With hybrid DFT (HSE06), we obtain for nitrogen replacing oxygen (NO) (next to 3 Ca and 3 Sr) in Sr2CaO3 in P-3m1, #164 (-2.4% equibiaxial strain in (0001) ∥ cubic {111}, replacing 1 in every 12) (remark: doubtful) a net spin moment of the cell of 1 μB.